Calculated properties

Task: estimate the r²SCAN+D4 result for ZnGa$_2$SiAs$_3$P [Cm].
Answer: ZnGa$_2$SiAs$_4$–ZnGa$_2$SiP$_4$ mixing energy (I-42m endmembers as reference) 3.597 meV/atom

Task: estimate the RPA@r²SCAN result for ZnGa$_2$SiAsP$_3$ [Cm].
Answer: ZnGa$_2$SiAs$_4$–ZnGa$_2$SiP$_4$ mixing energy (I-42m endmembers as reference) 5.979 meV/atom